First-principles data

NaAg₂SnF₈ (space group No. 10)
functional: r²SCAN+rVV10
nearest-neighbour Sn–F distance: 1.96 Å
nearest-neighbour Ag–F distance: 2.16 Å
nearest-neighbour Na–F distance: 2.18 Å

La₃Y₁₃O₂₄ (space group No. 1)
functional: r2SCAN
nearest-neighbour Y–O distance: 2.24 Å
nearest-neighbour La–O distance: 2.34 Å